Computed values

In<sub>3</sub>Pt<sub>2</sub> in P-3m1
functional: DFT (LDA)
DOS near E<sub>F</sub> (about ±0.2 eV): 0.251 states/eV per atom

NiPt<sub>3</sub> in Pmmm
functional: DFT-PBEsol
DOS near E<sub>F</sub> (about ±0.2 eV): 1.798 states/eV per atom
average Fermi velocity: 2.744 10⁵ m/s
degree of spin polarisation around E<sub>F</sub>: -22.46 %
largest single-site spin moment (m<sub>max</sub>): 0.575 μB

Al<sub>5</sub>Co<sub>2</sub>Rh<sub>2</sub>Ru in Cm
functional: r2SCAN+rVV10
DOS near E<sub>F</sub> (about ±0.2 eV): 0.174 states/eV per atom

PtCo<sub>2</sub>Te<sub>6</sub> in P-31m, (10-10) surface plane, d<sub>slab</sub> = 11.6 Å
functional: DFT-HSE06
DOS near E<sub>F</sub> (about ±0.2 eV): 0.368 states/eV per atom

Zn<sub>2</sub>Au<sub>3</sub>Ti in P4/mmm
functional: r2SCAN+D3(BJ)-ATM
DOS near E<sub>F</sub> (about ±0.2 eV): 0.428 states/eV per atom
degree of spin polarisation around E<sub>F</sub>: 8.72 %
largest single-site spin moment (m<sub>max</sub>): 0.849 μB

PtNbS<sub>2</sub>Se<sub>2</sub> in Pm, atomically thin sheet, thickness of 2 layers
functional: DFT-PBEsol
DOS near E<sub>F</sub> (about ±0.2 eV): 0.535 states/eV per atom

Zr2Ru3PdSi3 in Amm2
functional: r2SCAN-L
DOS near E<sub>F</sub> (about ±0.2 eV): 0.677 states/eV per atom

CaRuP in P4/nmm
functional: DFT-PBEsol
DOS near E<sub>F</sub> (about ±0.2 eV): 0.667 states/eV per atom
G<sub>H</sub>: 47.66 GPa
polycrystalline Young's modulus (Hill): 112.5 GPa
elastic stiffness coefficient c<sub>11</sub>: 209.3 GPa
elastic stiffness coefficient c<sub>12</sub>: 74.57 GPa
elastic stiffness coefficient c<sub>13</sub>: 42.10 GPa

fcc RuH
functional: BLYP
DOS near E<sub>F</sub> (about ±0.2 eV): 0.590 states/eV per atom
average Fermi velocity: 5.940 10⁵ m/s

Cr2AlC in R-3m, (11-20) surface, 7.0 Å film
functional: DFT-r2SCAN
DOS near E<sub>F</sub> (about ±0.2 eV): 0.479 states/eV per atom
degree of spin polarisation around E<sub>F</sub>: 20.75 %
largest single-site spin moment (m<sub>max</sub>): 2.701 μB

Sn<sub>3</sub>Rh<sub>2</sub> in P6<sub>3</sub>/mmc, (11-20) surface plane, d<sub>slab</sub> = 4.2 Å
functional: r2SCAN+D3(BJ)-ATM
DOS near E<sub>F</sub> (about ±0.2 eV): 0.826 states/eV per atom

AlRhRuNb in P4mm
functional: DFT-HSE06
DOS near E<sub>F</sub> (about ±0.2 eV): 0.456 states/eV per atom
average Fermi velocity: 5.001 10⁵ m/s

ZnRh<sub>2</sub>Ge in P4/mmm
functional: r2SCAN+D3(BJ)-ATM
DOS near E<sub>F</sub> (about ±0.2 eV): 0.363 states/eV per atom
average Fermi velocity: 4.777 10⁵ m/s

Zr<sub>4</sub>Sb<sub>2</sub>AsP in P-3m1, (11-20) surface plane, d<sub>slab</sub> = 9.6 Å
functional: HSEsol
DOS near E<sub>F</sub> (about ±0.2 eV): 0.345 states/eV per atom

Fe in Fm-3m, (111) surface, 5.9 Å film
functional: DFT (LDA)
DOS near E<sub>F</sub> (about ±0.2 eV): 1.785 states/eV per atom

Ni<sub>2</sub>La<sub>2</sub>Ca in Cmmm, (100) surface plane, d<sub>slab</sub> = 6.2 Å
functional: DFT-r2SCAN
DOS near E<sub>F</sub> (about ±0.2 eV): 0.970 states/eV per atom

AgPt in Pmmn, (010) surface plane, d<sub>slab</sub> = 7.1 Å
functional: DFT-HSE06
DOS near E<sub>F</sub> (about ±0.2 eV): 0.458 states/eV per atom

Pt4AgZn5 in P4/mmm, (110) surface, 8.0 Å film
functional: DFT-r2SCAN
DOS near E<sub>F</sub> (about ±0.2 eV): 0.362 states/eV per atom

Cr3Pd2 in I4/mmm, (110) surface, 7.8 Å film
functional: DFT-PBEsol
DOS near E<sub>F</sub> (about ±0.2 eV): 0.933 states/eV per atom

La8PtAu2, (110) film, about 10 Å thick (on the ordered crystal's own axes), with Y for the outermost La
functional: DFT-PBEsol
DOS near E<sub>F</sub> (about ±0.2 eV): 1.363 states/eV per atom

Ru<sub>5</sub>TaSi<sub>4</sub> in P4/mmm, (110) surface plane, d<sub>slab</sub> = 4.1 Å
functional: DFT-HSE06
DOS near E<sub>F</sub> (about ±0.2 eV): 0.571 states/eV per atom

BiZrHf in Pnma, (010) surface plane, d<sub>slab</sub> = 7.8 Å
functional: DFT-r2SCAN
DOS near E<sub>F</sub> (about ±0.2 eV): 0.949 states/eV per atom

D024 Pt<sub>3</sub>Zr, (0001) surface plane, d<sub>slab</sub> = 16.2 Å
functional: DFT-PBEsol
DOS near E<sub>F</sub> (about ±0.2 eV): 0.408 states/eV per atom

RhV in Cmmm, (100) surface plane, d<sub>slab</sub> = 14.4 Å
functional: DFT-r2SCAN
DOS near E<sub>F</sub> (about ±0.2 eV): 1.064 states/eV per atom